DFT results

Calculations on rearranged bare monoclinic ZrO2(001) after adsorption of 8.4 HF/nm² (1.07 nm² surface cell) with r²SCAN+rVV10 (remark: a rebuilt layer, which a real surface needn't reach; from a provisional projection) yield an average F–Zr ICOHP of added F bonded to 2 Zr of -3.49 eV and an ICOBI bond index of the F–Zr bonds, averaged over added F with Zr coordination number 2 of 0.37.